Calculated properties

| Compound | Method | Remark | Result |
|---|---|---|---|
| scheelite-type PbWO4(001)–Bi(0001) interface | r2SCAN+rVV10 | this method failed a lab check: a work of adhesion's change between two substrates | interfacial work of separation 0.32 J m⁻²; W_ad (capped at 2γ_metal) 0.32 J m⁻² |
| hexagonal WN(10-10)/tetragonal GeO2(100) stack | r2SCAN+rVV10 | this method failed a lab check: work of separation | interfacial work of separation 1.36 J m⁻² |
| tetragonal SrS2(100)/trigonal CaZn2As2(10-11) stack | r2SCAN+rVV10 | - | interfacial work of separation 0.66 J m⁻²; shortest film–substrate distance 2.34 Å; interface dipole barrier -0.22 eV |
| P213 CoSi(100) on Fm-3m CaO(100) | r2SCAN+rVV10 | this method failed a lab check: work of separation | interfacial work of separation 0.96 J m⁻² |
| monoclinic BiSe2(100)/tetragonal BaWO4(001) stack | r2SCAN+rVV10 | - | interfacial work of separation 0.40 J m⁻²; shortest film–substrate distance 2.46 Å; interface dipole barrier 0.70 eV |
| rock salt-type CaO(110)–Pt(111) interface | r2SCAN+rVV10 | this method failed a lab check: a work of adhesion's change between two substrates | interfacial work of separation 1.61 J m⁻²; W_ad (capped at 2γ_metal) 1.61 J m⁻²; contact angle (CA) 103 ° |
| Pm-3m YPd3(111) on Pm-3m YZn(111) | r2SCAN+rVV10 | - | interfacial work of separation 2.78 J m⁻²; shortest film–substrate distance 2.54 Å; Φ(YPd3) − Φ(YZn) 0.36 eV |
| R-3m Bi(0001) on Pm-3m PrMg(110) | r2SCAN+rVV10 | - | interfacial work of separation 1.15 J m⁻²; shortest film–substrate distance 2.87 Å; Φ(Bi) − Φ(PrMg) 0.51 eV |